{"compound": "ordered W1.5Mo3.5Ta", "space_group": "#71", "method": "rev-vdW-DF2", "remark": "doubtful: it includes the strain energy of another functional's geometry", "alloy formation enthalpy from the Fm-3m parent compounds WMo3 and WTa3 [meV atom⁻¹]": -90.49}